DFT results

With DFT-r2SCAN, we obtain for a Ga atom (bonded to 4 O at 1.83 to 1.88 Å) in amorphous InGaZnO4 quenched at 270 K/ps (defect-free, melt-quenched sample 7) (remark: such values missed their lab check; a learned potential made the glass) a ⁷¹Ga quadrupolar coupling constant C_Q of 14.4 MHz and an EFG asymmetry parameter η of 0.51.